According to r2SCAN, monoclinic CuNiTi2 in P2_1/m, no. 11 (+1.5% uniaxial strain along [001], other dimensions held) has a density of states within about 0.2 eV of the Fermi energy of 0.633 states/eV per atom. According to r2SCAN, tetragonal Al2TiTa in I4/mmm, no. 139 has a density of states within about 0.2 eV of the Fermi energy of 0.568 states/eV per atom and an average vF of 4.207 10⁵ m/s. According to LDA, rhombohedral Co4Mn3 in R-3m, no. 166 has a density of states within about 0.2 eV of the Fermi energy of 1.557 states/eV per atom. At the LDA level, In2B2P3As in Pmm2 shows a density of states within about 0.2 eV of the Fermi energy of 0.081 states/eV per atom. At the PBEsol level, tetragonal MoMnB2 in I-4m2, no. 119 shows a density of states within about 0.2 eV of the Fermi energy of 0.350 states/eV per atom, a DOS spin polarization near EF of -24.13 % and a maximum spin magnetic moment on a single atom of 1.766 μB. According to PBE, cubic AlMn3C in Pm-3m, no. 221 (at 5 GPa) has a density of states within about 0.2 eV of the Fermi energy of 0.732 states/eV per atom, a DOS spin polarization near EF of -41.55 % and a maximum spin magnetic moment on a single atom of 1.187 μB. As measured, AlMn3C (perovskite type, Pm-3m) at ambient pressure has an ordered moment of 1.25 μB (for Mn). At the PBE level, tetragonal CoPdSi2 in P4/mmm, no. 123 shows a density of states within about 0.2 eV of the Fermi energy of 0.705 states/eV per atom and an average vF of 4.098 10⁵ m/s. According to PBE, hexagonal Ir4GeSi in P-6m2, no. 187 has a density of states within about 0.2 eV of the Fermi energy of 0.511 states/eV per atom. According to r2SCAN, orthorhombic ZrSi3C2Ge2 in Cmm2, no. 35 (at 5 GPa) has a density of states within about 0.2 eV of the Fermi energy of 0.180 states/eV per atom. According to PBE, 1T-VTe2 in P-3m1 (on the lattice of PtTe2) has a density of states within about 0.2 eV of the Fermi energy of 1.328 states/eV per atom, a DOS spin polarization near EF of 67.26 % and a maximum spin magnetic moment on a single atom of 1.595 μB. At the optB88-vdW level, monoclinic MoWGe2Si2 in Cm, no. 8 (+2.4% biaxial strain in the (010) plane) shows a density of states within about 0.2 eV of the Fermi energy of 0.211 states/eV per atom. At the WC level, orthorhombic NiZrSi4 in Amm2, no. 38 (at 4 GPa) shows a density of states within about 0.2 eV of the Fermi energy of 0.498 states/eV per atom. At the PBE level, orthorhombic ReVHf in Imma, no. 74 (+2% uniaxial strain along [100]) shows a density of states within about 0.2 eV of the Fermi energy of 0.517 states/eV per atom. At the r2SCAN level, body-centered cubic Ag shows a density of states within about 0.2 eV of the Fermi energy of 0.268 states/eV per atom and an average vF of 14.70 10⁵ m/s. At the r2SCAN level, tetragonal NbTiPb2O6 in P4/mmm, no. 123 (-4.5% uniaxial strain along [110]) shows a density of states within about 0.2 eV of the Fermi energy of 0.227 states/eV per atom. According to MS2, tetragonal NbTaTiC3 in I4mm, no. 107 has a density of states within about 0.2 eV of the Fermi energy of 0.324 states/eV per atom. At the PBEsol level, Pt2CuAl in P4/mmm shows a density of states within about 0.2 eV of the Fermi energy of 0.195 states/eV per atom and an average vF of 5.790 10⁵ m/s. According to PW91, B2 AgCd has a density of states within about 0.2 eV of the Fermi energy of 0.257 states/eV per atom. According to rVV10, tetragonal Ta4HfN5 in I4/mmm, no. 139 (at 3 GPa) has a density of states within about 0.2 eV of the Fermi energy of 0.329 states/eV per atom. According to PBE, rhombohedral ZrHf4N5 in R-3m, no. 166 has a density of states within about 0.2 eV of the Fermi energy of 0.329 states/eV per atom. According to PW91, L21 Co2MnSb (remark: doubtful) has a density of states within about 0.2 eV of the Fermi energy of 0.282 states/eV per atom and a DOS spin polarization near EF of 64.28 %. According to r2SCAN, tetragonal CoMnVSc in P4mm, no. 99 (remark: doubtful) has a density of states within about 0.2 eV of the Fermi energy of 0.348 states/eV per atom. According to AM05, cubic SnPdCu2 in Fm-3m, no. 225 has a density of states within about 0.2 eV of the Fermi energy of 0.332 states/eV per atom and an average vF of 9.728 10⁵ m/s. At the PBE+D3(BJ) level, trigonal ZrWSSe3 in P3m1, no. 156 (on the lattice of WMoSSe3) shows a density of states within about 0.2 eV of the Fermi energy of 0.408 states/eV per atom.